DFT results

Q: What does rev-vdW-DF2 give for splitting of chemisorbed SiF3CH3 into adsorbed SiF2CH3 and a fluorine adatom on Si-terminated Mo5Si3(110)?
A: The length of the breaking Si-F bond in the transition state is 1.81 Å, the abs(ν_imag) at the TS, rigid slab is 61 cm⁻¹, the Q_ads^TS (Bader, net) is -0.35 e and the ZPE correction to the forward barrier is -0.03 eV.